Calculated properties

compound; symmetry; case; measured; method; remark; result
PSCl; P3m1, trigonal; -; -; HSE06+D3(BJ); -; "computed smallest direct gap 1.819 eV; hole mass (harmonic mean over directions) 0.770 m_e"
Pt; -; +3% strain applied along the [001] axis; unstrained Pt (Fm-3m): band gap = 0 eV (a metal, no gap); HSE06 hybrid DFT; -; computed band gap 0.00 eV
Y2CdCu3; P4mm; -; -; PET-OMat-S (machine-learned potential); -; bulk modulus 71 GPa
Fe3Pt2Ni; P4/mmm, tetragonal; -; -; optPBE-vdW; -; volume 13.3 Å³ per atom
BaZnIn; C2/m, monoclinic; -; -; DFT (PBEsol); -; "lowest optical phonon at the zone centre (negative if imaginary) 51.87 cm⁻¹; electron-phonon coupling constant λ 0.901; electrons' mean free path at 300 K 2.294 nm"
Ba2SiS4; P21/m, monoclinic; -; -; SevenNet-l3i5 (machine-learned potential); -; volume 28.4 Å³ per atom
ZnYGaSe2STe; P1, triclinic; -; -; r2SCAN meta-GGA; doubtful: it relaxed to a cell whose proportions differ from the given one's by over 8%; computed band gap 2.42 eV
SrSc2HfO6; P-3m1, trigonal; -; -; r2SCAN meta-GGA; -; electron effective mass 1.07 electron masses
2H delafossite AgAlO2; -; -; -; DD-RSH-CAM; -; computed smallest direct gap 4.738 eV
Hf2TiSe3Te3; P3m1, trigonal; +3% strain applied along the [11-20] axis; -; r²SCAN+D3(BJ); -; mean transverse strain -0.594 %
CdPt5P; P4/mmm, tetragonal; lattice fixed to that of MgPt5P; -; vdW-DF-C09; -; computed band gap 0.00 eV
AuSb; P21/m, monoclinic; -; -; PET-OMat-S (machine-learned potential); -; volume 23.1 Å³ per atom
fluorite CdF2; Fm-3m; -2.25% uniaxial strain along [111]; -; r2SCAN meta-GGA; -; lowest optical phonon at the zone centre (negative if imaginary) 224.5 cm⁻¹
Cd5ZnSe3STe2; Cm, monoclinic; -; -; rev-vdW-DF2; doubtful: the gap is so narrow that the bands may be inverted; hole mass (harmonic mean over directions) 0.121 m_e
Zr2RhHg; P4/mmm, tetragonal; -; -; DFT (PBEsol); -; "density of states within about 0.2 eV of the Fermi level 1.363 states/eV per atom; mean Fermi velocity 2.648 10⁵ m/s"
Al3BP4; P63mc, hexagonal; -; -; PET-OMat-S (machine-learned potential); -; volume 18.4 Å³ per atom